Calculated properties

1. Sb2OS2 (C2/m, no. 12): rev-vdW-DF2 computed band gap 1.14 eV
2. InGa2P2As, (100) thin film, slab thickness of about 8 Å, surface indexed in the ordered cell: DFT (PBE) computed band gap 1.26 eV